Computed values

PET-OMat-S (machine-learned potential) predicts that Ti3Nb2Ru3 [Cmmm, #65] (remark: without LO-TO splitting) has an ω_max(Γ) of 277 1/cm. DFT (r2SCAN) gives CsK5P2 [P3m1, #156] (remark: without LO-TO splitting) an ω_max(Γ) of 170 1/cm. PET-OMat-S (machine-learned potential) gives RuPdCo [P3m1, #156] (remark: without LO-TO splitting) an ω_max(Γ) of 265 1/cm. MACE-MPA-0 (machine-learned potential) gives LiIrGe2O6 [R3, #146] (remark: without LO-TO splitting) an ω_max(Γ) of 592 1/cm. DFT (r2SCAN) gives BaAu2HfSe4 [I222, #23] (remark: without LO-TO splitting) an ω_max(Γ) of 235 1/cm. PET-MAD-S 1.6 (machine-learned potential) gives AuCd4 [I4/mmm, #139] (remark: without LO-TO splitting) an ω_max(Γ) of 120 1/cm. DFT-PBEsol predicts that CoCuAs [P4/nmm, #129] (remark: without LO-TO splitting) has an ω_max(Γ) of 291 1/cm. DFT-PBEsol gives Ti2FeIrCo2Al2 [P-4m2] (remark: without LO-TO splitting) an ω_max(Γ) of 384 1/cm. DFT-PBEsol predicts that Ir3Au [I4/mmm, #139] (remark: without LO-TO splitting) has an ω_max(Γ) of 198 1/cm. MACE-MPA-0 (machine-learned potential) predicts that Y5Ti3Sb8 [R-3m, #166] (remark: without LO-TO splitting) has an ω_max(Γ) of 202 1/cm. PET-MAD-S 1.6 (machine-learned potential) predicts that HfZrAg [P4/nmm] (remark: without LO-TO splitting) has an ω_max(Γ) of 194 1/cm. MACE-MPA-0 (machine-learned potential) gives Nb3WCo8Al4 [Pm-3m, #221] (remark: without LO-TO splitting) an ω_max(Γ) of 337 1/cm. PET-MAD-S 1.6 (machine-learned potential) gives Hg4ZnSeTe4 [Cm, #8] (remark: without LO-TO splitting) an ω_max(Γ) of 200 1/cm. PET-OMAD-S (machine-learned potential) gives α-strontium disilicide (remark: without LO-TO splitting) an ω_max(Γ) of 419 1/cm. DFT (r2SCAN) predicts that ScCu [Pm-3m, #221] (in the ScAg lattice) (remark: without LO-TO splitting) has an ω_max(Γ) of 138 1/cm. SevenNet-l3i5 (machine-learned potential) gives Fe3Co3Pd2 [Fmmm, #69] (remark: without LO-TO splitting) an ω_max(Γ) of 273 1/cm. PET-OMat-S (machine-learned potential) gives PdNi3Si2 [P-6m2] (remark: without LO-TO splitting) an ω_max(Γ) of 395 1/cm. rVV10 gives C8H6N2O2Se4 [P-1, #2] (remark: without LO-TO splitting) an ω_max(Γ) of 3059 1/cm. DFT (LDA) predicts that RuAs4 [C2221] (remark: without LO-TO splitting) has an ω_max(Γ) of 305 1/cm. DFT-PBEsol gives CdMg2S2Se [R3m, #160] (remark: without LO-TO splitting) an ω_max(Γ) of 337 1/cm. SevenNet-0 (machine-learned potential) gives HgCu4S5 [I-4, #82] (remark: without LO-TO splitting) an ω_max(Γ) of 287 1/cm. r2SCAN+D3(BJ) gives Al2SeS [R3m, #160] (remark: without LO-TO splitting) an ω_max(Γ) of 482 1/cm. PET-OMat-S (machine-learned potential) predicts that HfZr2Ni4Ge4 [Immm] (remark: without LO-TO splitting) has an ω_max(Γ) of 282 1/cm. DFT-PBEsol predicts that V2TaC2 [C2/c, #15] (remark: without LO-TO splitting) has an ω_max(Γ) of 735 1/cm.